the (11-20) Al2NP surface [No. 156] (film thickness 3.5 Å) was studied in HSE06, where its computed smallest direct gap equals 3.696 eV.
A freestanding sheet of BiInI2Br4 [No. 1] (3 ML) was studied in PBE0@PBE, where its computed smallest direct gap equals 3.742 eV.
Within GGA-PBE, the (110) facet of yttrium scandium nitride (YSc4N5) [No. 87] (film thickness 10.2 Å) is found to have a computed smallest direct gap of 0.563 eV.
the (11-20) PbSnSSe surface [No. 160] (film thickness 6.4 Å) was studied in HSE06@PBE, where its computed smallest direct gap equals 1.213 eV.